DFT results

formula  space group  theory  formation energy [eV/atom]
Ca<sub>2</sub>ClN  No. 166  r2SCAN+rVV10  -1.90
Bi<sub>2</sub>ClLaO<sub>4</sub>  No. 14  DFT (r2SCAN)  -2.17